{"formula": "double perovskite Sr2TmSbO6", "xc": "DFT (r2SCAN)", "ω_LO,max [cm-1]": 726}
{"formula": "lithium zinc germanate", "sg": "Pc, No. 7", "xc": "DFT (r2SCAN)", "ω_LO,max [cm-1]": 814}
{"formula": "SnO(SO4)", "sg": "C2/c", "xc": "DFT (r2SCAN)", "ω_LO,max [cm-1]": 1235}
{"formula": "scandium sesquisulfide", "sg": "C2/m, No. 12", "xc": "DFT (r2SCAN)", "ω_LO,max [cm-1]": 397}
{"formula": "CoTi2O2(PO4)2", "sg": "P21/c, No. 14", "xc": "r²SCAN+U and HSE06", "ω_LO,max [cm-1]": 1227}
{"formula": "CrSnGeO6", "sg": "P42nm, No. 102", "xc": "r²SCAN+U and HSE06", "ω_LO,max [cm-1]": 810}
{"formula": "clinopyroxene CaMgGe2O6", "xc": "DFT (r2SCAN)", "ω_LO,max [cm-1]": 886}
{"formula": "barium indate", "sg": "Ima2, No. 46", "xc": "DFT (r2SCAN)", "ω_LO,max [cm-1]": 630}
{"formula": "Y2P4O13", "sg": "C2221, No. 20", "xc": "DFT (r2SCAN)", "ω_LO,max [cm-1]": 1345}
{"formula": "AlCr5Se8", "sg": "F-43m, No. 216", "xc": "r²SCAN and HSE06", "ω_LO,max [cm-1]": 335}
{"formula": "manganese selenate", "sg": "Pnma, No. 62", "xc": "r²SCAN+U and HSE06", "ω_LO,max [cm-1]": 946}
{"formula": "KBaMnO4", "sg": "Pnma, No. 62", "xc": "r²SCAN+U and HSE06", "ω_LO,max [cm-1]": 874}
{"formula": "Pd(AsF6)2", "sg": "P-1, No. 2", "xc": "r²SCAN and r²SCAN+rVV10", "ω_LO,max [cm-1]": 783}
{"formula": "W2MoTe4Se2", "sg": "P3m1", "xc": "r²SCAN and r²SCAN+rVV10", "ω_LO,max [cm-1]": 296}
{"formula": "TaSbO5", "sg": "C2/c, No. 15", "xc": "DFT (r2SCAN)", "ω_LO,max [cm-1]": 985}
{"formula": "SrCaZnBi2", "sg": "Cmc21, No. 36", "xc": "r²SCAN and r²SCAN+rVV10", "ω_LO,max [cm-1]": 230}
{"formula": "SrSb2O4", "sg": "C2/m, No. 12", "xc": "r²SCAN and r²SCAN+rVV10", "ω_LO,max [cm-1]": 752}
{"formula": "V2Si2O7", "sg": "P-1", "xc": "r²SCAN+U and HSE06", "ω_LO,max [cm-1]": 1289}
{"formula": "sodium triniobate", "sg": "Ibam, No. 72", "xc": "DFT (r2SCAN)", "ω_LO,max [cm-1]": 863}
{"formula": "BaReH9", "sg": "P63/mmc", "xc": "DFT (r2SCAN)", "ω_LO,max [cm-1]": 2095}
{"formula": "Sr4N2S", "sg": "Cmcm, No. 63", "xc": "DFT (r2SCAN)", "ω_LO,max [cm-1]": 458}
{"formula": "gamma-lithium orthovanadate", "xc": "DFT (r2SCAN)", "ω_LO,max [cm-1]": 954}
{"formula": "CaSn2F6", "sg": "P-1, No. 2", "xc": "r²SCAN and r²SCAN+rVV10", "ω_LO,max [cm-1]": 523}
{"formula": "Sc(TeO3)F", "sg": "Pnna", "xc": "DFT (r2SCAN)", "ω_LO,max [cm-1]": 839}